Benchmark for C36 TiCo2 (P63/mmc)

Lattice constant c
- expt.: 15.42 Å (C36, Co-rich)
- expt.: 15.39 Å (C36, Co-rich)
- expt.: 15.41 Å (C36, Co-rich)
- expt.: 15.37 Å (C36, MgNi2 type)
- calculated, PBEsol: 15.11 Å

Lattice constant a
- expt.: 4.73 Å (β hP24)
- expt.: 4.729 Å (MgNi2 type (C36), X-ray diffraction)
- expt.: 4.725 Å (hexagonal)
- expt.: 4.72 Å (TiCo2(h), hexagonal)
- calculated, PBEsol: 4.641 Å